Simulation summary

Crystal, Space group, Functional, Remark, Direct absorption edge (α = 1 μm⁻¹) [eV], Theoretical absorption onset relative to the band gap [eV], Direct absorption edge (α = 10 μm⁻¹) [eV], Direct absorption coefficient at 589 nm [per μm], Ideal solar cell efficiency for a 0.5 μm thick absorber with direct absorption only [%]
LiBa2AlO4, P21/m, r²SCAN shifted to the HSE06 gap, -, 5.66, 0.46, 6.30, 0.00, 0.0
C6H8CdCl2N2, #11, r²SCAN+rVV10 shifted to the HSE06 gap, -, 4.52, 0.31, 4.79, 0.00, 0.0
PbHg4F10, I4/m, r²SCAN shifted to the HSE06 gap, -, 3.66, 0.75, 3.67, 0.00, 0.5
Pb2TmSbO6, #15, r²SCAN shifted to the HSE06 gap, 4f levels left out, 3.97, 0.04, 4.56, 0.00, 0.0
C2H7ClN4O4S, #2, r²SCAN+rVV10 shifted to the HSE06 gap, -, 4.65, 0.18, 4.79, 0.00, 0.0
copper phosphate, #14, r²SCAN shifted to the HSE06 gap, -, 3.77, 0.18, 4.02, 0.00, 0.4
C24H30N6O6S4, #2, r²SCAN+rVV10 shifted to the HSE06 gap, -, 3.59, 0.02, 3.59, 0.00, 0.8
RbTaN2, #122, r²SCAN shifted to the HSE06 gap, -, 3.48, 0.03, 3.77, 0.00, 1.3
C5H13KN2O9P2, #2, r²SCAN+rVV10 shifted to the HSE06 gap, -, 5.61, 0.14, 6.31, 0.00, 0.0
AcZn2PN4, #121, r²SCAN shifted to the HSE06 gap, -, 3.43, 0.74, 4.51, 0.00, 1.4
Li3B5O8(OH)2, #92, r²SCAN shifted to the HSE06 gap, -, 8.53, 0.66, 9.00, 0.00, 0.0
C4H8CuF2N2O2, #14, r²SCAN+rVV10 shifted to the HSE06 gap, -, 4.94, 1.08, 7.03, 0.00, 0.0
Rb3K4NaBr8, #166, r²SCAN+rVV10 shifted to the HSE06 gap, -, 5.47, 0.01, 6.26, 0.00, 0.0
Mg3SiO4F2 norbergite, -, r²SCAN shifted to the HSE06 gap, -, 7.85, 0.66, 8.43, 0.00, 0.0
trigonal bismuth(III) phosphate, -, r²SCAN shifted to the HSE06 gap, -, 5.90, 0.12, 6.06, 0.00, 0.0
C22H26CuF6N6O2Si, #2, r²SCAN+rVV10 shifted to the HSE06 gap, -, 4.37, 1.01, 4.57, 0.00, 0.3
C16H17NSi, #11, r²SCAN+rVV10 shifted to the HSE06 gap, -, 3.83, 0.13, 3.91, 0.00, 0.2
Rb2LaDyS4, #10, r²SCAN+rVV10 shifted to the HSE06 gap, 4f levels left out, 3.57, 0.30, 3.83, 0.00, 1.0
C4H18Cl6Hg3N2O2S2, #2, r²SCAN+rVV10 shifted to the HSE06 gap, -, 4.33, 0.27, 4.86, 0.00, 0.0
Cs3MnF5, #140, r²SCAN+U shifted to the HSE06 gap, -, 6.12, 0.78, 8.83, 0.00, 0.0
Li2GeTeO6, #146, r²SCAN shifted to the HSE06 gap, -, 5.48, 0.23, 6.02, 0.00, 0.0
Cs6HBr5, #12, r²SCAN+rVV10 shifted to the HSE06 gap, -, 4.34, 0.18, 5.11, 0.00, 0.0
KCrH2F6, #15, r²SCAN+U shifted to the HSE06 gap, -, 5.69, 0.31, 8.26, 0.00, 0.0
Li4Tm3YS8, R-3m, r²SCAN shifted to the HSE06 gap, 4f levels left out, 3.99, 1.05, 4.05, 0.00, 0.1